Simulation summary

PBEsol gives Fe5MnNi4 [No. 99] a mean atomic volume of 10.8 A^3/atom.
PBEsol predicts that CrIrNi(010) [No. 11] (10.4 Å thick) has an electron work function of 5.31 eV.
PBEsol gives Ba7Bi2GaO2 [No. 139] an enthalpy of formation of -1.33 eV per atom.
MVS predicts that YPtSi [Pnma] has a mean density of states in a window of roughly ±0.4 eV centred on E_F of 0.371 states/eV per atom.
HSE06 gives ordered BaAl2Si1.5Ge0.5 [No. 115] a mean density of states in a window of roughly ±0.4 eV centred on E_F of 0.271 states/eV per atom.
r2SCAN+rVV10 gives a neutral Co-on-Sc antisite in Sc2Co6B [Fm-3m] (36-atom cell, from the pure elements) (remark: doubtful: the cells may be in different spin or electronic states, so their differences needn't come from the stated change) a defect formation enthalpy ΔH_f of -1.06 eV.
HSE06 gives GaHf4Zn(101) [No. 124] (6.1 Å thick) a theoretical energy band gap of 0.00 eV.
r2SCAN predicts that Ga3Ge2IrScY2 [No. 38] has an a of 4.155 angstrom, a lattice parameter b of 11.79 angstrom, a unit-cell parameter c of 6.927 angstrom, a theoretical density of 7.528 g/cm^3, a nearest-neighbor distance averaged over all atoms of 2.696 angstrom and a mean Ge–neighbor distance (9 nearest neighbors) of 2.858 angstrom.
r2SCAN+D3(BJ) gives a sheet of InSbSe3 [Cmc21] (2 layers) an ionisation energy of 5.32 eV.
LAK predicts that indium substituting for lead (In_Pb) in Cs2PbTe2 [No. 15] (1-in-6 replacement) has a total spin moment m_s of the cell of 1 Bohr magnetons and a maximum local spin moment of 0.184 Bohr magnetons.
r2SCAN gives the (110) surface of Zr5In3 [Fmmm] (7.6 Å film) a nearest-neighbor distance averaged over all atoms of 3.049 angstrom, a slab thickness d between the centres of the outermost atoms of 5.392 angstrom and a closest atom–atom distance of 3.003 angstrom.
optB86b-vdW gives a two-dimensional crystal of CaCl2O2Pb2 [No. 12] (2 ML) a theoretical lowest direct band-gap energy E_dir of 2.773 eV.
r2SCAN+rVV10 predicts that ordered Cd0.5Zn0.5O(100) [No. 33] (11.8 Å thick) has an ionisation energy of 5.67 eV.
r2SCAN+D4 predicts that a neutral potassium vacancy defect (Vac_K) (10-fold site) in BrK3O [No. 127] (30-atom supercell, referenced to the pure elements) has a defect formation enthalpy ΔH_f of 1.99 eV.
LDA gives the (11-20) surface of Mg2Cd3S4Se [R3m] (4.1 Å film) an ionisation energy of 6.00 eV.
HSE06+BSE gives a two-dimensional crystal of ordered W0.5Mo0.5STe [No. 6] (1 monolayer) an exciton binding energy (lowest direct state) of 0.483 eV and an energy of the first bright exciton of 1.490 eV.
HSE06 gives O4SbSc [No. 65] an a of 6.581 angstrom, a lattice parameter b of 6.879 angstrom, a unit-cell parameter c of 3.127 angstrom, a theoretical density of 5.412 g/cm^3, a nearest-neighbor distance averaged over all atoms of 1.988 angstrom and a mean Sb–neighbor distance (6 nearest neighbors) of 1.994 angstrom.
r2SCAN gives CsH6AsC2Se2 [No. 15] a theoretical largest energy gap near the Fermi level of 2.765 eV and a theoretical energy separation between the highest filled and lowest empty states of 2.765 eV.
r2SCAN gives a neutral zinc vacancy defect (Vac_Zn) in Al2CaMgZn2 [No. 164] (36-atom supercell, referenced to the pure elements) a defect formation enthalpy ΔH_f of 1.28 eV.
HSE06 gives oxygen substituting for fluorine (O_F) in CsF3In [No. 148] (1-in-18 replacement) a theoretical energy separation between the highest filled and lowest empty states of 0.000 eV.
PBEsol predicts that neutral hydrogen in an interstitial position (H_i) in C2HfTa [No. 166] (28-atom supercell) has a mean density of states in a window of roughly ±0.4 eV centred on E_F of 0.264 states/eV per atom.
PBEsol gives Ba2F2Fe2OSe2(100) [No. 139] (6.2 Å thick) (remark: doubtful) a spin polarization near E_F of -73.55 %.
HSE06 gives neutral boron in an interstitial position (B_i) in C4Nb3Ti5 [No. 8] (24-atom supercell, referenced to the pure elements) (remark: doubtful: it includes the strain energy of another functional's geometry) a defect formation enthalpy ΔH_f of -1.35 eV.
PBEsol gives a neutral carbon vacancy defect (Vac_C) (next to 1 Hf and 5 Nb) in C4HfNb5 [No. 2] (30-atom supercell, referenced to the pure elements) (remark: doubtful: it relaxed to a cell whose proportions differ from the given one's by over 8%) a defect formation enthalpy ΔH_f of 2.73 eV.